Computed values

When NbWV2S5Te3 in No. 6 is calculated with r2SCAN, the net moment is 0.23 μB/atom. When the (10-11) face of Ni3Cu2 in No. 166 (8.5 Å thick film) is calculated with PBEsol, the net moment is 0.35 μB/atom. When the (1 0 0) face of CrCoPt2 in No. 139 (5.6 Å thick film) is calculated with optPBE-vdW (remark: not the ground state), the net moment is 1.28 μB/atom. When the (100) surface of CoNi4Cu5 in C2/m (12.4 Å film) is calculated with HSE06, the net moment is 0.53 μB/atom. We ran PBEsol on the (0 0 1) face of RbSmC2O6 in No. 15 (13.3 Å thick film) and found that its net moment is 0.50 μB/atom. We ran PBEsol on the (11-20) face of Co2Ni2InSb in No. 187 (6.4 Å thick film) (remark: not the ground state) and found that its net moment is 0.51 μB/atom. When the (010) surface of FeCo6Ga3 in P21/m (4.0 Å film) is calculated with r2SCAN, the net moment is 1.27 μB/atom. We ran MS0 on Fe8Co in No. 139 and found that its net moment is 2.22 μB/atom. When the (11-20) face of MnCo3 in No. 187 (6.1 Å thick film) is calculated with PBEsol (remark: doubtful: the cells may differ in a second way, such as a distortion that only some of them made, so their differences needn't come from the stated change), the net moment is 2.00 μB/atom. When the (0 0 1) face of copper(II) tungstate in No. 14 (7.9 Å thick film) is calculated with HSE06 (remark: not the ground state), the net moment is 0.17 μB/atom. We ran PBEsol on Hf3ZrCr2Mn6 in R3m and found that its net moment is 0.31 μB/atom. We ran r²SCAN+rVV10 on RuPd2O6 in No. 162 and found that its net moment is 0.22 μB/atom. When the (1 1 0) face of Fe5O8 in No. 12 (9.5 Å thick film) is calculated with r²SCAN+rVV10, the net moment is 1.54 μB/atom. We ran PBEsol on CrPdAs in Pnma and found that its net moment is 1.00 μB/atom. When Mn7As4 in No. 187 is calculated with PBEsol, the net moment is 1.45 μB/atom. When the (311) surface of L12 Fe3Ga in Pm-3m (5.4 Å film) is calculated with r2SCAN, the net moment is 2.00 μB/atom. When the (100) surface of VNbO4 in Cmm2 (9.9 Å film) is calculated with optB88-vdW, the net moment is 0.22 μB/atom. When MnNiSe4 in No. 12 is calculated with r²SCAN+rVV10, the net moment is 0.46 μB/atom. When DyIr2Si2 in I4/mmm is calculated with r²SCAN+SOC, the net moment is 0.94 μB/atom. We ran r²SCAN+SOC on LaMn2SiN in No. 63 (remark: not the ground state) and found that its net moment is 0.87 μB/atom. When the (1 0 0) face of MgMnSi in No. 129 (5.7 Å thick film) is calculated with PBEsol, the net moment is 0.77 μB/atom. When the (10-11) face of CoPt2Cu2 in No. 166 (6.9 Å thick film) is calculated with r2SCAN, the net moment is 0.54 μB/atom. We ran SCAN+rVV10 on Ba6Ni2S3O5 in No. 5 and found that its net moment is 0.25 μB/atom. We ran OFR2 on Cr2As in P4/nmm (remark: doubtful) and found that its net moment is 0.21 μB/atom.